First-principles data

| Compound | Space group | Case | Method | Remark | Result |
|---|---|---|---|---|---|
| LaBiAl2O6 | R3 | +2% equibiaxial strain in (0001) | DFT (LDA) | - | energy relative to the unstrained cell 11.29 meV/atom; mean in-plane stress, positive in tension 8.246 GPa |
| LiYAuTl | F-43m | - | DFT-PBEsol | without LO-TO splitting | highest zone-center phonon 307 cm⁻¹ |